Calculated properties

ordered As2S1.5Te1.5, selenium at the tellurium position (SeTe) (6-fold site) in a sheet, 1 in 6; MACE-MPA-0 (machine-learned potential); substitution energy E_sub: -0.3 eV
perovskite RbUO3, sodium at the rubidium position (NaRb), 1 in 8; MACE-MPA-0 (machine-learned potential); substitution energy E_sub: 0.4 eV
eta2-AlCu (C2/m, monoclinic), palladium at the aluminum position (PdAl) (next to 5 Al and 6 Cu), 1 in 15; DFT-HSE06; substitution energy E_sub: -0.8 eV
ordered Ba0.875Ca0.125 (Fm-3m, cubic), lanthanum at the calcium position (LaCa), 1 in 4; DFT-PBEsol; substitution energy E_sub: 0.5 eV
CrMnPd6 (P4/mmm), Zn substituting for Mn, 1 in 4; r2SCAN+rVV10; substitution energy E_sub: 0.1 eV
Pd4Ag3Cu (C2/m, monoclinic), mercury at the silver position (HgAg) (next to 4 Ag and 8 Pd), 1 in 12; DFT-PBEsol; substitution energy E_sub: -0.4 eV
K4PtP2 (R-3m, rhombohedral), strontium at the potassium position (SrK) (6-fold site), 1 in 16; DFT-HSE06 (remark: doubtful: a missing or small moment may come from starting with too little spin, or none); substitution energy E_sub: -1.4 eV
Ru2Al3 (I4/mmm, tetragonal), gallium at the ruthenium position (GaRu), 1 in 18; MACE-MPA-0 (machine-learned potential); substitution energy E_sub: 1.8 eV